{"formula": "huntite-type TbFe3(BO3)4", "case": "(11-23)-oriented surface, outermost layer O, subsurface 2 O, from the bulk band edges", "xc": "r2SCAN+U", "remark": "4f levels left out", "VBM depth below vacuum [eV]": 7.0}
{"formula": "BiNiSe", "sg": "P213", "xc": "r²SCAN", "nearest-neighbour Ni–Se distance [angstrom]": 2.49, "nearest-neighbour Bi–Ni distance [angstrom]": 2.66}
{"formula": "diamond cubic Si", "sg": "Fd-3m", "case": "Se on Si's site", "xc": "r2SCAN with HSE06 band edges", "remark": "further charges may be stable", "luminescence band width at 300 K for capture of an electron by the defect with charge +2 [eV]": 0.17}
{"formula": "RbSb2", "sg": "C2/m", "case": "(20-1)-oriented surface, outermost layer Rb, subsurface Sb", "xc": "r2SCAN+rVV10", "surface energy γ [J m-2]": 0.3}
{"formula": "YPS4", "sg": "I41/acd", "case": "Ce_Y, at (0, 0.25, 0.12) on the 8b Wyckoff position", "xc": "r2SCAN with HSE06 band edges", "trap level E_t − E_v (0/+1) [eV]": 0.93, "trap depth E_c − E_t (0/+1) [eV]": 2.28}
{"formula": "orthorhombic CaZrO3", "case": "Nb_Zr", "xc": "HSE", "0–0 transition energy for hole capture starting from charge state 0 [eV]": 4.32, "lattice relaxation energy for hole capture by the 0 charge state [eV]": 1.04, "mean phonon energy E_ph for capture of a hole by the 0 charge state [meV]": 83, "lower bound on the electron–phonon coupling strength (Huang–Rhys S) for hole capture at defect charge 0": 12.5, "crossing-point barrier for nonradiative multiphonon hole capture by the center in charge state 0 [eV]": 2.59, "PL band maximum ħω_max for radiative capture of a VBM hole in charge state 0 [eV]": 3.28}
{"formula": "rutile SnO2", "case": "Zn_Sn-Zn_Sn complex", "xc": "HSE", "remark": "the host may rearrange around Zn_Sn–Zn_Sn(-1)", "pair binding energy (Fermi energy at mid-gap, > 0 is attractive) [eV]": 0.86}
{"formula": "Na2Te2O5", "sg": "C2/c", "case": "Na_i, under the most favorable growth conditions for the defect", "xc": "r2SCAN with HSE06 band edges", "remark": "further charges may be stable", "formation energy for E_F in the middle of the band gap [eV]": 1.42}
{"formula": "ScNbO4", "sg": "Pnc2", "case": "Zr_Sc, under the most favorable growth conditions for the defect", "xc": "r2SCAN with HSE06 band edges", "remark": "further charges may be stable", "E_form at the VBM (q = +1) [eV]": -3.79, "E_form at the VBM (q = 0) [eV]": 0.38}
{"formula": "γ-CuMoO4", "case": "(01-1)-oriented surface, outermost layer 3 O, subsurface 3 Mo, from the bulk band edges", "xc": "r²SCAN", "VBM depth below vacuum [eV]": 7.6}
{"formula": "KBrO4", "sg": "Pnma", "case": "(100)-oriented surface, outermost layer O, subsurface K, from the bulk band edges", "xc": "HSE", "electron affinity χ [eV]": 2.8}
{"formula": "Sr3Ir", "sg": "Cmcm", "xc": "r2SCAN+rVV10", "nearest-neighbour Sr–Ir distance [angstrom]": 3.00}
{"formula": "RhSbS", "sg": "P213", "case": "(110)-oriented surface, outermost layer S, subsurface Rh", "xc": "r²SCAN", "surface energy γ [J m-2]": 1.4}
{"formula": "MgHg3Se4", "sg": "P-43m", "case": "(210) surface, ending in Hg (out of MgHg) over half a plane of Se, half a plane of Hg and 2 Se, from the bulk band edges", "xc": "r2SCAN+rVV10", "VBM depth below vacuum [eV]": 5.7}
{"formula": "Mg3W2Al18", "sg": "Fd-3m", "case": "(100)-oriented surface, outermost layer 2 Al, subsurface MgAl4", "xc": "r²SCAN", "workfunction [eV]": 4.5}
{"formula": "KAcSnS3", "sg": "P21/m", "xc": "r2SCAN+rVV10", "theoretical minimum direct band gap with spin-orbit coupling [eV]": 1.47}
{"formula": "Cs4CeO4", "sg": "C2/m", "xc": "r2SCAN+rVV10", "E_f [eV/atom]": -2.1}
{"formula": "hexagonal La2O3", "sg": "P-3m1", "case": "V_O-N_O complex", "xc": "r²SCAN", "remark": "N_O–v_O(+6) has rearranged away from the named sites; N_O–v_O(+6) may not be converged; N_O(+4) may not be converged; a level of N_O–v_O may be missing", "pair binding energy (N_O[+4] + V_O[+2] -> (N_O–V_O)[+6], > 0 is attractive) [eV]": -0.57}
{"formula": "wurtzite InP", "sg": "P63mc", "case": "interstitial In", "xc": "DD-RSH-CAM", "trap level E_t − E_v (+2/+3) [eV]": 0.03, "trap depth E_c − E_t (+2/+3) [eV]": 1.51, "trap level E_t − E_v (+1/+2) [eV]": 0.39, "trap depth E_c − E_t (+1/+2) [eV]": 1.15, "trap level E_t − E_v (0/+1) [eV]": 1.54, "trap depth E_c − E_t (0/+1) [eV]": 0.00}
{"formula": "half-Heusler MgPtSb", "case": "(100)-oriented surface, outermost layer half a layer of Pt, subsurface MgSb", "xc": "r²SCAN", "surface energy γ [J m-2]": 1.1}
{"formula": "SrBaTi6O13", "sg": "C2/m", "case": "random alloy", "xc": "HSE", "theoretical electronic band gap [eV]": 1.4}
{"formula": "CsTa3O6(SeO3)2", "sg": "P-3m1", "case": "C_O, crystallographic site 6i, (x, y, z) = (0.49, 0.51, 0.82)", "xc": "DD-RSH-CAM", "remark": "further charges may be stable", "trap level E_t − E_v (+2/+4) [eV]": 3.58, "trap depth E_c − E_t (+2/+4) [eV]": 2.19, "trap level E_t − E_v (-2/+2) [eV]": 4.51, "trap depth E_c − E_t (-2/+2) [eV]": 1.27}
{"formula": "Li8N2Se", "sg": "I41md", "case": "Fe_Li, Wyckoff site 4a, x = 0, y = 0, z = 0.42", "xc": "DD-RSH-CAM", "trap level E_t − E_v (+1/+2) [eV]": 1.49, "trap depth E_c − E_t (+1/+2) [eV]": 2.25, "trap level E_t − E_v (0/+1) [eV]": 2.68, "trap depth E_c − E_t (0/+1) [eV]": 1.06}
{"formula": "InAlSb2", "sg": "I-42d", "case": "Sb_i, under the most favorable growth conditions for the defect", "xc": "r2SCAN+rVV10 with HSE06 band edges", "remark": "further charges may be stable", "E_form at the VBM (q = +3) [eV]": 2.25, "E_form at the VBM (q = +2) [eV]": 2.43, "E_form at the VBM (q = +1) [eV]": 2.58, "E_form at the VBM (q = 0) [eV]": 2.95, "E_form at the VBM (q = -1) [eV]": 3.78, "E_form at the VBM (q = -2) [eV]": 5.44}